Simulation summary

crystal & system & theory & remark & result \\
\hline
gas-phase ligand exchange Co(acac)2 + AlH(CH3)2 → CoH(acac) + Al(acac)(CH3)2 & acac: acetylacetonate & ωB97X-D3(BJ) & - & transition-state entropy at 298 K and 1 bar (relative to the separated reactants, quartet path, step 1 of 2) -185.4 J/(mol K); zero-point contribution to the transition-state enthalpy (relative to the separated reactants, quartet path, step 1 of 2) 6.9 kJ/mol \\
interstitial H near the interface of non-crystalline Al$_{2}$O$_{3}$ on β-Ga$_{2}$O$_{3}$($\bar{2}$01) & depth of 4.2 Å in amorphous Al$_{2}$O$_{3}$ from interface 2, 1 O neighbor(s) in charge state +1, 2 Al neighbor(s) in charge state -1 & TASK & one site in one model; its depth differs with its charge; the same calculation in HSE06 missed its lab check & U_eff (q = 0) -3.42 eV \\
Si(100)-(2×1) with the dangling bond of each dimer atom saturated by H & gain peak (mostly the symmetric C-H stretch of CH3 bonded to O) in the infrared difference spectrum (after less before, reacting groups only, field normal to the surface, 20 cm-1 line width) of the step Si-H* + Hf(MeCp)2Me(OMe) → Si-Hf(MeCp)2(OMe)* + CH4, supercell cross-section 1.2 nm² & r2SCAN+rVV10 & the product may have lower forms & harmonic wavenumber 2951 cm-1 \\
SiCH3* dissociation into CH3* and Si* on the Si/Ti-terminated Ti5Si3(0001) surface & - & r2SCAN+rVV10//rev-vdW-DF2 & the same calculation in rev-vdW-DF2 missed its lab check; run without spin, with rev-vdW-DF2's change with spin added; the program warned about an electronic state; the barrier may be too low, as DFT didn't follow the whole path & transition-state energy relative to the adsorbed reactant 1.15 eV \\